Simulation summary

VWMoSi6 (space group Fmm2) was studied in DFT (PBEsol), where its electronic DOS in a window of about ±0.2 eV centered on the Fermi energy equals 0.331 states/eV per atom.
GeTa2C2Sn (space group P3m1) was studied in LAK, where its electronic DOS in a window of about ±0.2 eV centered on the Fermi energy equals 0.467 states/eV per atom.